Simulation summary

Crystal, Case, Functional, Remark, Result
amorphous RuO2 film on Ru(0001) bearing 3.8 OH/nm² (model of the native oxide on Ru), "reaction O-H* + Ru(tmm)(CO)3 → O-Ru(CO)3(tmm·H)* (Ru(tmm)(CO)3 = tricarbonyl(trimethylenemethane)ruthenium) at a full inhibitor layer of acetylacetone (enol) (bound by Hacac + OH* → C5H7O2* + H2O; 2.5 per nm²), less one molecule per cell,, 10 Pa gas pressure, 1.57 nm² cell", transition-state theory on r2SCAN+rVV10, "not checked against measurements; from a constrained structure, not a true saddle; one patch of a glass that a learned potential made; the true top may be higher; with estimated vibrations", "log10 of the attempt frequency for reaction from the adsorbed state in s⁻¹ at 250 °C 12.4; log10 of the surface reaction rate constant relative to the adsorbed state, k in s⁻¹, T = 250 °C 1.4; base-10 logarithm of the reverse rate coefficient in s⁻¹ at 250 °C 3.6; log10 of the site-normalised forward rate (s⁻¹) at 250 °C, reverse step neglected -4.5"
bare Ru(0001) slab, "reaction [C5HF6O2]* + Ru(tmm)(CO)3 → [C5HF6O2]Ru(tmm)(CO)2* + CO (Ru(tmm)(CO)3 = tricarbonyl(trimethylenemethane)ruthenium) at a full inhibitor layer of hexafluoroacetylacetone (enol) (bound by Hhfac → C5HO2F6* + ½ H2; 2.5 per nm²), 10 Pa gas pressure, 1.57 nm² cell", transition-state theory on r2SCAN+rVV10, "not checked against measurements; from a constrained structure, not a true saddle; with estimated vibrations", "log10 of the attempt frequency for reaction from the adsorbed state in s⁻¹ at 250 °C 12.5; log10 of the surface reaction rate constant relative to the adsorbed state, k in s⁻¹, T = 250 °C -17.7"
bare Co(0001), "reaction C6H9* + H2 → hexyne + H* at a full inhibitor layer of 3-hexyne (bound by hexyne → C6H9* + ½ H2; 3.4 per nm²), 1.47 nm² cell, gas at 10 Pa", transition-state theory on r2SCAN+rVV10, this method missed its lab check on layers' densities and losses; a higher saddle may lie on the way; a lower path may exist, "log10 of the attempt frequency for reaction from the adsorbed state in s⁻¹ at 250 °C 9.0; log10 of the surface reaction rate constant relative to the adsorbed state, k in s⁻¹, T = 250 °C 11.5; base-10 logarithm of the reverse rate coefficient in s⁻¹ at 250 °C 7.6; log10 of the reactive uptake coefficient at 250 °C -5.6"
(2×1)-reconstructed Si(100) with each dimer capped by one NH2 and one H (NH2 groups all on the same side of the row), "reaction N-H* + MoO2Cl2 → N-MoOCl2(OH)* at a full inhibitor layer of butanethiol (bound by BuSH + NH2* → C4H9S* + NH3; 3.4 per nm²), less one molecule per cell,, 10 Pa gas pressure, 1.18 nm² cell", transition-state theory on r2SCAN+rVV10, not checked against measurements; with estimated vibrations, "log10 of the attempt frequency for reaction from the adsorbed state in s⁻¹ at 400 °C 10.1; log10 of the surface reaction rate constant relative to the adsorbed state, k in s⁻¹, T = 400 °C -3.6"
amorphous Al2O3 with 7.2 OH/nm², "reaction Ru(dmpd)2 → Ru(dmpd)* + dmpd* (Ru(dmpd)2 = bis(2,4-dimethylpentadienyl)ruthenium), 10 Pa gas pressure, 2.22 nm² cell", transition-state theory on r2SCAN+rVV10, "this method missed its lab check on sticking probabilities; a higher saddle may lie on the way; an approximate top, which may be no true saddle; one patch of a glass that a learned potential made; other bonds change too; the slab has a lower form; with estimated vibrations", "log10 of the attempt frequency for reaction from the adsorbed state in s⁻¹ at 250 °C 13.2; log10 of the surface reaction rate constant relative to the adsorbed state, k in s⁻¹, T = 250 °C -13.8"
TiN(100) (clean surface), "reaction Si2Cl6 → Si(SiCl3)Cl2* + Cl* at a full inhibitor layer of aniline (bound by aniline → C6H6N* + ½ H2; 4.5 per nm²), 10 Pa gas pressure, 1.78 nm² cell", transition-state theory on r2SCAN+rVV10, "not checked against measurements; from a constrained structure, not a true saddle; its electronic state is in doubt; the top may be a constrained point on the way into the layer; with estimated vibrations", "log10 of the attempt frequency for reaction from the adsorbed state in s⁻¹ at 400 °C 11.8; log10 of the surface reaction rate constant relative to the adsorbed state, k in s⁻¹, T = 400 °C -3.2"
bare W(110) slab, "reaction [C5H14NSi]* + Si(OH)(OtBu)3 → OH* + [C5H14NSi]Si(OtBu)3* (Si(OH)(OtBu)3 = tris(tert-butoxy)(hydroxy)silane) at a full inhibitor layer of (dimethylamino)trimethylsilane (bound by SiMe3(NMe2) → SiC5H14N* + ½ H2; 2.0 per nm²), 10 Pa gas pressure, 1.48 nm² cell", transition-state theory on r2SCAN+rVV10, "not checked against measurements; from a constrained structure, not a true saddle; with estimated vibrations", "log10 of the attempt frequency for reaction from the adsorbed state in s⁻¹ at 250 °C 11.5; log10 of the surface reaction rate constant relative to the adsorbed state, k in s⁻¹, T = 250 °C -31.1"
a-Si3N4 with an areal density of 4.3 per nm² for NH2 and 4.3 per nm² for NH, "reaction N-H* + HfCp(NMe2)3 → N-Hf(C5H5)(NMe2)2* + HNMe2 (HfCp(NMe2)3 = (cyclopentadienyl)tris(dimethylamido)hafnium) at a full inhibitor layer of octylphosphonic acid (bound by OctPO3H2 + NH2* → PC8H18O3* + NH3; 4.3 per nm²), less one molecule per cell,, 10 Pa gas pressure, 1.16 nm² cell", transition-state theory on r2SCAN+rVV10, "not checked against measurements; from a constrained structure, not a true saddle; its edge-sharing tetrahedra may be unusually reactive; one patch of a glass that a learned potential made; the reference layer relaxed to a lower form; the slab has a lower form; with estimated vibrations", "log10 of the attempt frequency for reaction from the adsorbed state in s⁻¹ at 250 °C 11.0; log10 of the surface reaction rate constant relative to the adsorbed state, k in s⁻¹, T = 250 °C -49.9"